First-principles data

With DFT (PBEsol), we obtain for InLaCuGa2 in I-4m2 a volume of 20.0 Å³ per atom.
Calculations on Na2YBiTe3Se in Pm ((010) in-plane biaxial strain of -2%) with PET-MAD-S 1.6 (machine-learned potential) yield a volume of 30.0 Å³ per atom.